Calculated properties

Q: What does r2SCAN ΔSCF give for a Ga atom (neighbours O at 1.82, 1.82, 1.84 and 1.89 Å; nearest metal Ga at 3.15 Å) in a-In-Ga-O (cation ratio In:Ga = 1:5) (defect-free, quenched sample 6) (remark: not checked against measurements; a learned potential made the glass)?
A: The core-electron binding energy shift ΔCEBE of Ga 2p from the Ga mean in the defect-free film is 0.12 eV.

Q: What does HSE06 on r2SCAN geometries give for a Ga atom (neighbours O at 1.89, 1.89 and 1.91 Å; H at 1.56 Å; nearest metal Ga at 2.78 Å; 1.56 Å from the defect) at an O vacancy holding one H (charge 0; as H on metal; the missing O was bonded to 1 Ga and 2 Zn; nearest metals Ga at 1.7 Å, Zn at 2.8 Å, Zn at 2.8 Å, In at 3.0 Å and In at 3.6 Å) in low-density amorphous InGaZnO4 (4.75 g/cm³) (remark: not checked against measurements; a learned potential made the glass; this method's Ga and In couplings were 30 to 70% too small in two measured radicals; the isotropic part lacks core polarization; this form is never the stable one in HSE06)?
A: The ⁶⁹Ga isotropic HFC constant is 14.4 MHz, the smallest-magnitude principal value of the ⁶⁹Ga hyperfine tensor is 12.3 MHz, the ⁶⁹Ga hyperfine tensor eigenvalue of second-largest magnitude is 12.9 MHz and the principal ⁶⁹Ga HFCC (largest in magnitude) is 18.1 MHz.

Q: What does HISS give for the Ca–vacancy complex (Ca_Al–V_N) in aluminum nitride (AlN) (net spin 0 μB at charge 0 and 1 μB at charge -1) (remark: such barriers missed their lab check, and real ones can be far lower)?
A: The Marcus barrier for electron capture in charge state 0 is 0.09 eV.

Q: What does optB88-vdW//rev-vdW-DF2 give for SiH2I2* dissociation to SiH2I* + I* on the Ru/Si termination of CsCl-type RuSi(110), I-precovered at 5.1 nm⁻² (0.97 nm² cell) (remark: the same calculation in rev-vdW-DF2 missed its lab check on clean surfaces' barriers; the barrier may be too low, as DFT didn't follow the whole path; it binds differently on the clean surface; the clean surface's value is doubtful)?
A: The ΔETS relative to the clean surface (gas-phase reference for both) is 1.74 eV.

Q: What does r2SCAN+rVV10 give for the reaction Ta-N + H2S → Ta-SH + H-N of one molecule with one Ta-N bond in non-crystalline Ta3N5 (at one 2.09 Å bond picked as typical, with the attacked Ta bonded to 5 N, and the leaving N to 4 Ta at angles of 97°, 99° and 148° to the bond) (remark: not checked against measurements; a learned potential made the glass; other bonds change too; the search is unsure in glasses with a metal)?
A: The reactant complex energy with respect to the isolated molecule and the empty glass is 1.52 eV.

Task: estimate the r2SCAN meta-GGA result for an In atom (with a share of the trapped electrons; neighbours O at 2.08, 2.16 and 2.19 Å; H at 2.24 Å; nearest metal Zn at 2.56 Å; 1.97 Å from the defect) at an O vacancy with one H 3.7 Å away (charge -1; as H on metal; the missing O was bonded to 2 In and 2 Zn; the metals nearest to the vacant site are Zn at 1.8 Å, In at 2.0 Å, Zn at 2.3 Å, In at 2.7 Å and In at 3.4 Å) in a-InGaZnO (In:Ga:Zn = 5:1:6) (remark: such values missed their lab check, which had only other elements; a learned potential made the glass; it may ionize in a larger cell; metals trap two of the electrons, and in HSE06 such forms are almost never as stable as charge +1).
Answer: nuclear quadrupole interaction constant C_Q(¹¹⁵In) 253 MHz and electric-field-gradient (EFG) asymmetry η 0.84

Q: What does r2SCAN+rVV10 give for a bilayer of GaSe-type GaInS2 (S-In-Ga-S from the bottom) on SnS2 with its upper layer shifted 5/12 of the cell's long diagonal from AbC CbbC stacking (sites lettered from the bottom, anions in capitals, strained to a common lattice, AbC AccA is at 1/3) (remark: not checked against measurements)?
A: The energy relative to AbC AccA stacking is 9.09 meV per unit cell, the vertical separation between the closest atomic planes of neighboring layers is 3.139 Å and the potential step (top vacuum minus bottom vacuum) is 441.0 mV.

Q: What does ωB97M-V//ωB97X-D3(BJ) give for the gas-phase reaction of MoI4 with H2 giving the oxidative-addition product MoH2I4 (remark: this method missed its lab check on transition metals' reaction enthalpies)?
A: The heat of reaction ΔH at 298 K is 118.9 kJ/mol, the reaction Gibbs free energy (T = 100 °C, p = 1 bar) is 160.4 kJ/mol, the reaction Gibbs free energy (T = 200 °C, p = 1 bar) is 171.6 kJ/mol, the reaction Gibbs free energy (T = 300 °C, p = 1 bar) is 182.8 kJ/mol and the reaction Gibbs free energy (T = 400 °C, p = 1 bar) is 194.0 kJ/mol.

Q: What does optB88-vdW//rev-vdW-DF2 give for the reaction Ni(tmeda)Cl2(g) + HCOOH(g) → Ni(s) + tmeda(g) + CO2(g) + 2 HCl(g) (tmeda: tetramethylethylenediamine) (remark: this method missed its lab check, putting depositions too far uphill)?
A: The electronic reaction energy ΔEr is 0.80 eV, the free energy change of the reaction at 200 °C, 1 bar of each gas is -0.91 eV, the free energy change of the reaction at 300 °C, 1 bar of each gas is -1.20 eV and the free energy change of the reaction at 400 °C, 1 bar of each gas is -1.50 eV.

Task: estimate the r2SCAN meta-GGA result for an O atom (bonded to 4 In; 2.38 Å from the defect) at interstitial H (charge -1; as a hydroxyl; nearest metals In at 2.5 Å, In at 2.6 Å, In at 2.8 Å, In at 2.9 Å and In at 3.3 Å) in a-In-Zn-O (cation ratio In:Zn = 1:2) (remark: not checked against measurements; a learned potential made the glass; metals trap two of the electrons, and in HSE06 such forms are almost never as stable as charge +1; includes a lasting rearrangement of the glass; without the cell's charged background, about 0.2 eV higher per unit of positive charge; with the core hole its sign may differ).
Answer: O 1s binding energy shift in the initial-state approximation, relative to the O mean in the pristine film 0.00 eV and initial-state O 1s core-level binding energy shift relative to the same atom in the defect-free structure 0.09 eV

Q: What does r2SCAN meta-GGA give for a substitutional Al at the Ge dangling-bond position (2 Ge + 1 O back bonds) near GeO2/Ge(001) (0.8 Å into the Ge from interface 1) (remark: one site in one model; one charge is only metastable; the defect moves or rebonds away from this site; the same calculation in HSE06 missed its lab check)?
A: The E(-1/-2) − EV, with EV of Ge is -0.93 eV.

Q: What does harmonic transition-state theory on r2SCAN+rVV10//rev-vdW-DF2 give for IrCl(CO)3* dissociation to Ir(CO)3* + Cl* on Si/Ir(111) with 7.8 Si atoms/nm² (1.03 nm² cell) (remark: the same calculation in rev-vdW-DF2 missed its lab check on clean surfaces' barriers; the surface itself rearranges; may be too fast, as any rise to the separated fragments isn't counted)?
A: The common logarithm of the reaction probability per molecule striking the surface from the gas at 300 °C is 0.0.

Task: estimate the HSE06 on r2SCAN+rVV10 geometries result for calcium-doped Hf0.75Zr0.25O2, antipolar orthorhombic phase (Pbca), 3.12% of cation sites doped, 1.56% of oxygen sites vacant as compensation (stress-free, one quasi-random Hf23Zr8CaO63 cell) (remark: not checked against measurements).
Answer: energy referenced to the polar Pca21 structure -12.0 meV per formula unit

Task: estimate the ωB97M-V/SMD//B3LYP-D4 with no outer waters result for [Y(C2H6O7P2)(H2O)7]+ in aqueous media (capped square antiprismatic, singlet, ligand bound by 2 phosphoryl O, protonated at alcohol O and phosphoryl O ×2; ligand, in any protonation state: 1-hydroxyethane-1,1-diphosphonate).
Answer: highest occupied orbital eigenvalue εH -9.929 eV, LUMO energy (may be a diffuse state) 0.435 eV, ΔG_solv (implicit solvent) -481.2 kJ/mol and dipole moment about the center of mass 27.22 D

Q: What does B2GP-PLYP-D3(BJ)//ωB97X-D3(BJ) give for the gas-phase ion-pair formation e⁻ + WOCl4(py) → WCl4(py)⁺ + O⁻ + e⁻ (py: pyridine) (remark: not checked against measurements)?
A: The 0 K thermochemical threshold energy is 11.91 eV.

Task: estimate the HSE06 (relaxed in HSE06) result for interstitial hydrogen in amorphous SnO2 (remark: a learned potential made the glass; not checked against measurements; some of its traps are shallow in r2SCAN, and may ionise in a larger cell).
Answer: standard deviation across sites of the energy of a hydroxyl next to two trapped electrons relative to the hydride in charge state -1 0.47 eV

Q: What does DD-r2SCAN + one-dimensional multiphonon theory with HSE06 coupling give for Si on the Hf site in zircon-type hafnium orthosilicate (net spin 1 μB at charge -1 and 0 μB at charge -2) (remark: the repulsion is overstated; such values missed their lab check badly, and real capture can be far faster)?
A: The electron trapping cross-section at 300 K, direct multiphonon mechanism, trap charge -1 before capture is 3.1e-20 cm².

Q: What does ωB97X-D3(BJ) give for the encounter complex in the gas-phase silyl-transfer reaction between GaF3 and Si2Cl6 yielding Ga(SiCl3)F2 and SiCl3F (singlet)?
A: The r(Si–F) for the bond made in the reaction is 2.88 Å and the Mayer bond order of the new Si–F bond made by the reaction is 0.04.

Q: What does harmonic transition-state theory on RPBE//rev-vdW-DF2 give for the reaction MoO2(acac)2* → MoO(acac)2* + O* on Mo(321) precovered with 5.4 CO per nm² (1.67 nm² cell, acac: acetylacetonate) (remark: the surface itself rearranges; the layer rearranges into a higher form than its reference, and a lower one may exist; may be too fast, as any rise to the separated fragments isn't counted)?
A: The log₁₀ of the forward rate constant kf (s⁻¹) at 200 °C is 9.9, the log₁₀ of the forward rate constant kf (s⁻¹) at 300 °C is 10.6, the log₁₀ of the forward rate constant kf (s⁻¹) at 400 °C is 11.1 and the log10 of the reactive sticking probability at 300 °C, assuming no blocking by the layer is -1.3.

Task: estimate the r2SCAN meta-GGA result for an O atom (bonded to 2 In, 1 Ga and 1 Zn; 2.84 Å from the defect) at an O vacancy holding one H (charge +1; as H on metal; the missing O was bonded to 1 In, 2 Ga and 1 Zn; nearest metals Ga at 1.8 Å, Zn at 1.8 Å, In at 2.2 Å, Ga at 2.9 Å and In at 3.7 Å) in a-InGaZnO (In:Ga:Zn = 2:1:1) (remark: not checked against measurements; a learned potential made the glass; without the cell's charged background, about 0.2 eV higher per unit of positive charge; with the core hole its sign may differ).
Answer: O 1s binding energy shift in the initial-state approximation, relative to the O mean in the pristine film 0.36 eV and initial-state O 1s core-level binding energy shift relative to the same atom in the defect-free structure 0.31 eV

Q: What does PBE0-D3(BJ)//ωB97X-D3(BJ) give for the gas-phase dissociative electron attachment e⁻ + Ni(dmae)2 → Ni(dmae)⁻ + dmae (dmae: 2-dimethylaminoethoxo) (remark: not checked against measurements; a ground state's spin is unsure)?
A: The 0 K thermochemical threshold energy is 3.82 eV.

Task: estimate the DFT (PBEsol) result for the band of the Si-O stretch of OH bonded to Si (mixed with the motion of the slab's own bonds; 2 modes per cell) at the reacting site after the step O-HfI3* + H2O → O-HfI2(OH)* + HI (earlier: HfI4 binds at O-H and loses I as HI) on hydroxylated α-cristobalite SiO2(101) (single silanols, 4.9 OH/nm²) (1.6 nm² cell) (remark: not checked against measurements; the product may have lower forms).
Answer: absolute IR intensity A per cell (E-field perpendicular to the surface) 130 km/mol

Task: estimate the r2SCAN ΔSCF result for the C–Hf complex (C_Si–Hf_Si) in β-silicon nitride [P6_3/m] (charge 0, atom: N with 1 C at 1.35 Å, 1 Si at 1.72 Å and 1 Hf at 2.04 Å, 1.3 Å from the defect) (remark: such values missed their lab check).
Answer: N 1s XPS chemical shift vs. the equivalent site in the defect-free crystal 0.25 eV, N 1s core-level binding energy shift relative to the average over N sites in the perfect crystal -0.05 eV, N 1s BE shift due to initial-state effects, relative to the same lattice site in the pristine bulk 0.34 eV and core-hole screening component of the nitrogen 1s XPS chemical shift vs. the same crystallographic site in the defect-free crystal -0.09 eV

Q: What does rev-vdW-DF2 give for gaseous HfC10H27N3Si, the monomer of Hf2(C6H15NSi)2(NMe2)4 (C6H15NSi has SMILES CC[Si]([N-2])(CC)CC) (from the crystal with space group P21/c, 2 formula units per primitive cell, hypothetical packing copied from the Ti analogue)?
A: The electric dipole moment is 4.80 D and the lowest vibrational frequency in the harmonic approximation is 11 cm^-1.